Calculated properties

According to HSE06+D3, Mg2Al2Se5 (space group P-3m1) (+4.5% shear strain between [1-100] and [0001]) has a m_e* of 0.20 m0. According to r2SCAN meta-GGA, Sr2Ca2Sb2Se (space group I4/mmm) (on the lattice of Ba2Ca2Sb2Se) has a m_e* of 0.31 m0. According to HSE06 hybrid DFT, Rb2LiRhF6 (space group Fm-3m) has a m_e* of 2.46 m0. According to GLLB-SC, CaInAlSe4 (space group I-4) (+1% biaxial strain in the (100) plane) has a m_e* of 0.35 m0. At the MS-PBEl level, Ba2SrSn2O7 (space group I4/mmm) (at 10 GPa) shows a m_e* of 0.38 m0. According to SCAN, RbPH (space group P1) (on the lattice of CsPH) has a m_e* of 0.54 m0. According to rVV10, carbon dioxide (CO2) (space group P4_2/mnm) (at 1.5 GPa) has a m_e* of 0.74 m0. At the DFT-LDA level, InGaSSe (space group Pmn21) (remark: doubtful: it relaxed to a cell whose proportions differ from the given one's by over 8%) shows a m_e* of 0.20 m0. At the HSE06+D3 level, C6H5FN2 (space group P-1) (at 4 GPa) (remark: doubtful) shows a m_e* of 4.27 m0. According to r2SCAN meta-GGA, CdPb4Se5 (space group I4/mmm) (+2% biaxial strain in the (110) plane) has a m_e* of 0.24 m0. At the DFT-LDA level, RbNiO6I (space group P312) (at 6 GPa) shows a m_e* of 1.75 m0. According to DFT (PBEsol), InGa4N5 (space group Cm) (at 3 GPa) has a m_e* of 0.12 m0.